Q: What does PBEsol give for AlMo (Cmmm, #65)?
A: The density is 6.836 g/cm³, the mean distance to the nearest neighbour is 2.676 Å, the lattice constant a is 3.261 Å, the lattice constant b is 4.314 Å, the lattice constant c is 4.245 Å and the mean distance from the Al site to its 8 nearest neighbours is 2.690 Å.

Task: estimate the r²SCAN result for AgCuI2 (I4/mcm).
Answer: density 6.509 g/cm³, mean distance to the nearest neighbour 2.964 Å, lattice constant a 7.697 Å, lattice constant c 7.324 Å and mean distance from the Cu site to its 14 nearest neighbours 3.523 Å